DFT results

Calculations on one Kr atom in a-InGaZnO4 with PBE0-D3(BJ) on r2SCAN+rVV10 geometries (remark: not checked against measurements; a learned potential made the glass; in some cells the energy may include a settling of the glass) yield a solution energy at the lowest site (from the free gas, negative if bound, median over 5 cells) of 1.74 eV.

Calculations on Cu on La's site in hexagonal La2O3 [P-3m1] (charge +1, spin 1/2, about C1 symmetry, nucleus: La with 7 O at 2.29 to 2.70 Å, 2.68 Å from the atom with the most spin) with DD-PBE0 on HSE06 geometries (remark: a lower, rearranged state exists; the isotropic part lacks core polarization) yield an isotropic ¹³⁹La hyperfine coupling a of -14.3 MHz and an axial ¹³⁹La hyperfine coupling b (A∥ = a + 2b) of 27.6 MHz.